First-principles data

## Ru on the Al site at the coincidence interface between RuAl(110) and Si-terminated 3C-SiC(111), 13:20 surface-cell coincidence at 16.1° rotation, SiC strained by 0.8% and -1.3%, one antisite atom per 1.64 nm²
r2SCAN meta-GGA results
remark: not checked against measurements; an idealized interface, with no sites tried inside the SiC; the host has moments that may be an artifact
free-surface segregation energy from a substitutional site in bulk RuAl (negative if bound) (antisite atom on the RuAl fracture surface): -0.11 eV

## Si replacing Al at the coincidence heterointerface of RuAl(110) and the Ta-terminated (0001) face of WC-prototype TaN, Γ = 1/1.51 atoms/nm², 6:10 interface supercell, twisted by 24.7°, TaN lattice strained 1.6% and -0.5%
r2SCAN meta-GGA results
remark: not checked against measurements; an idealized interface, with no sites tried inside the TaN; the host has moments that may be an artifact; may not be fully relaxed; the conductor would break within itself first
free-surface segregation energy from a substitutional site in bulk RuAl (negative if bound) (solute on the RuAl fracture surface): -0.12 eV

## Cu_Ru substitutional defect at the coincidence-site interface of RuAl(110) and TiN(111) with N termination of TiN, Γ = 1/1.64 atoms/nm², 13:21 interface supercell, twisted by 11.3°, TiN lattice strained 1.7% and -1.2%
r2SCAN meta-GGA results
remark: not checked against measurements; an idealized interface, with no sites tried inside the TiN; the host has moments that may be an artifact
free-surface segregation energy from a substitutional site in bulk RuAl (negative if bound) (solute on the TiN fracture surface): 0.46 eV

## Mn substituting for Ru at the metastable form of the coincidence interface of RuAl(110) with O-terminated α-quartz SiO2(0001), one solute atom per 1.26 nm², matched at 10:6 surface cells, rotated by 0°, SiO2 strained by 1.1% and -1%
r2SCAN meta-GGA results
remark: not checked against measurements; an idealized interface, with no sites tried inside the SiO2; the partner has distorted; the clean interface may be only metastable; the host has moments that may be an artifact; the interface was relaxed in a higher electronic state; the conductor would break within itself first; the fracture surfaces are metastable; the bare oxygen-rich face may have a lower form
free-surface segregation energy from a substitutional site in bulk RuAl (negative if bound) (solute on the RuAl fracture surface): -1.36 eV

## S replacing Ru at the coincidence interface between RuAl(110) and Ti(0001), one solute per 1.26 nm² of interface, lattice-matched at 10:18 surface cells with a 5.3° twist, mismatch strain of -2.2% and -4.2% taken up by Ti
r2SCAN meta-GGA results
remark: not checked against measurements; an idealized interface, with no sites tried inside the Ti; the conductor would break within itself first
free-surface segregation energy from a substitutional site in bulk RuAl (negative if bound) (solute on the RuAl fracture surface): -2.84 eV